| Crystal | Symmetry | System | Functional | Result | experiment |
|---|---|---|---|---|---|
| Ba$_4$GeSb$_4$ | P$\bar{4}$3n, no. 218 | - | r2SCAN+rVV10 | incompressibility 34 GPa | - |
| Na$_4$Li$_2$Fe$_3$(PO$_4$)$_4$ | P$\bar{1}$, no. 2 | - | HSE06, on the structure from r2SCAN+U, of the electrons alone, at long wavelengths | index of refraction 1.652; birefringence Δn 0.021 | - |
| ScMgAu$_2$ | Fm$\bar{3}$m, no. 225 | - | phonons alone in PBEsol, at 300 K | electron mean free path λ (300 K) 7.6 nm | - |
| Cs$_2$Tl$_2$PdSn$_2$Te$_9$ | P4/mbm, no. 127 | - | r2SCAN+rVV10 | lattice thermal conductivity along the most conductive direction at 300 K (BTE, r2SCAN) 0.36 W/(m·K) | - |
| Sc$_2$TiB$_4$N | R$\bar{3}$m, no. 166 | - | PBEsol | incompressibility 223 GPa | - |
| HfTiMoO$_7$ | Cmcm, no. 63 | gap: HSE06, wavelength: 589, thickness: 500 | r2SCAN with independent particles and HSE06's gap | spread of the absorption onset energy E$_{onset}$ between polarisations 2.07 eV; optical absorption coefficient α at 589 nm 0.09 per μm; theoretical maximum solar cell efficiency for a film 500 nm thick 12.4 %; high-frequency dielectric constant ε$_∞$ in the independent-particle approximation 5.41 | - |
| LaTe | P6$_3$/mmc, no. 194 | spin-orbit: if heavy | the Boltzmann equation for a metal (on r2SCAN's electron-phonon coupling, with PBEsol's spin-orbit correction) | ρ$_{ph}$(300 K) from r2SCAN with any SOC correction 41.68 uOhm cm; intrinsic (phonon-limited) resistivity along the easy transport direction at 300 K 26.32 uOhm cm; maximum-to-minimum directional resistivity ratio 2.24; electron λ$_{mfp}$ (300 K, r2SCAN, any SOC correction applied) 6.6 nm; r2SCAN Drude scattering time τ of electrons at 300 K, including any SOC correction 13.1 fs; line resistivity at 8 nm linewidth and 300 K (square cross-section, r2SCAN with any spin-orbit coupling correction) 36.4 uOhm cm | - |
| chalcopyrite BeGeP$_2$ | - | temperature: 450 | r2SCAN | lattice thermal conductivity along the most conductive direction at 450 K (BTE, r2SCAN) 43.85 W/(m·K); isotopically pure average lattice thermal conductivity at 450 K (r2SCAN, BTE) 47.75 W/(m·K); Γ$_{4ph}$/Γ$_{total}$ of heat-carrying phonons at 450 K (r2SCAN, BTE) 9.5 %; phonon MFP at 50% of cumulative κ$_L$ at 450 K from the Boltzmann transport equation with r2SCAN 297.6 nm; r2SCAN phonon thermal conductivity in the a direction at 450 K from Boltzmann transport theory 41.78 W/(m·K); lattice contribution to the thermal conductivity along b at 450 K (Boltzmann transport, r2SCAN meta-GGA) 41.78 W/(m·K) | - |
| MgIn$_2$S$_4$ | C2/m, no. 12 | - | r2SCAN+rVV10 | ΔH$_f$ -1.00 eV/atom | - |
| LaNdZr$_2$O$_7$ | Imma, no. 74 | - | r2SCAN | ΔH$_f$ -3.77 eV/atom | - |
| LiRuP | P4/nmm, no. 129 | - | PBEsol | ΔH$_f$ -0.71 eV/atom | - |
| RuBe$_2$Si | Fm$\bar{3}$m, no. 225 | - | r2SCAN | mean atomic volume 10.3 Å³ per atom | - |
| Zr$_2$NbC$_3$ | P6$_3$/mmc, no. 194 | - | PBEsol | ΔH$_f$ -0.81 eV/atom | - |
| MgPdSn(0001) surface | R$\bar{3}$m, no. 166 | - | r2SCAN | surface energy σ 0.90 J/m^2 | - |
| ZnAlON | Pca2$_1$, no. 29 | - | r2SCANh | calculated band-gap energy 3.53 eV | - |
| CsVO$_3$ | Pbcm, no. 57 | - | r2SCAN | incompressibility 25 GPa | bulk modulus 62.9 GPa (single crystal, isothermal, linear P-V fit, single-crystal XRD) |
| Sc$_5$C$_2$S$_3$ | R$\bar{3}$m, no. 166 | - | r2SCAN | net magnetization 0.00 μB/atom | - |
| Sc$_3$SiSe$_2$ | Immm, no. 71 | - | r2SCAN | ΔH$_f$ -1.54 eV/atom | - |
| Y$_4$ZrRu$_2$N(30$\bar{1}$) surface | C2/c, no. 15 | - | r2SCAN | workfunction 3.02 eV | - |
| ZnGa4Se5 | P-3m1 | gap: HSE06, wavelength: 589, thickness: 500 | r2SCAN with spin-orbit coupling, by independent particles and with the shift to HSE06's gap, where absorption reaches 1 per μm | photon energy at α = 1 × 10⁴ cm⁻¹ including spin-orbit coupling (SOC) 1.86 eV | - |
| CaMg$_2$Ta$_6$O$_{11}$ | P$\bar{3}$m1, no. 164 | temperature: 300 | Boltzmann equation in PET-MAD, on a structure that the potential relaxed and DFT didn't | κ$_C$/(κ$_P$ + κ$_C$) at 300 K (phonon BTE, ML potential) 2.12 %; proportion of heat-carrying phonon scattering due to 4-phonon interactions at 300 K (Peierls-Boltzmann equation, machine-learning force field) 2.3 %; Λ at κ$_{cum}$/κ$_L$ = 0.5 (MLP-based phonon BTE, 300 K) 78.1 nm; κ$_L$ along a at 300 K (MLIP, BTE) 11.13 W/(m·K); phononic thermal conductivity κ$_{ph}$ parallel to the crystallographic b axis at 300 K from the BTE with a machine learning potential (MLP) 11.13 W/(m·K); MLIP-based BTE lattice thermal conductivity along c at 300 K 9.77 W/(m·K) | - |
| Ba6PdPt2 | P-3m1 | - | r2SCAN+rVV10 | ΔH$_f$ -0.58 eV/atom | - |
| Lu$_3$Mg$_2$GaTi$_2$O$_{12}$ | I4$_1$/acd, no. 142 | - | HSE06 | calculated band-gap energy 5.04 eV | - |
| Li$_3$NiS$_8$ | R$\bar{3}$, no. 148 | - | r2SCAN | average interband ε$_2$ from 800 to 2500 nm 13.3; average C$_{abs}$/V of a small sphere in water (λ = 700–1350 nm) 14.3 μm² per μm³; average C$_{abs}$/V of a small sphere in water (λ = 400–700 nm) 22.8 μm² per μm³ | - |
| NbP2S8 | P-4n2 | - | Boltzmann equation in r2SCAN | proportion of κ$_L$ due to wave-like phonon tunnelling at 300 K (Boltzmann equation, r2SCAN) 13.03 %; mean relative spectral width of the phonon modes at 300 K from Boltzmann transport theory at the r²SCAN level 1.11 % | - |
| ThPtBi | F$\bar{4}$3m, no. 216 | - | r2SCAN+rVV10 | ΔH$_f$ -0.92 eV/atom | - |
| Fe$_7$Ga | I4/mmm, no. 139 | - | r2SCAN | calculated band-gap energy 0.00 eV | - |
| CuAu$_2$TaTe$_4$ | P$\bar{4}$2m, no. 111 | - | HSE06 | calculated band-gap energy 1.48 eV | - |
| ScPt$_2$Ga$_4$ | P6$_3$/mmc, no. 194 | - | r2SCAN | theoretical density 10.00 g/cm3; energy relative to competing phases 47 meV atom⁻¹; cohesive energy of the solid 4.59 eV/atom; electronic DOS g(E$_F$) 0.45 per eV per atom | - |
| gamma'-MoC | - | - | r2SCAN | theoretical density 8.57 g/cm3; energy relative to competing phases 231 meV atom⁻¹; cohesive energy of the solid 6.55 eV/atom; electronic DOS g(E$_F$) 0.67 per eV per atom | MoC (phase not stated): density 8.48 g/cm³ (pycnometry) |
| CdGa$_2$SiP$_4$ | I$\bar{4}$, no. 82 | - | r2SCAN | electronic part of the relative permittivity at the r²SCAN level 9.69 | - |
| Li$_2$Mg$_2$SiTe | R$\bar{3}$m, no. 166 | - | HSE06 | calculated band-gap energy 1.09 eV | - |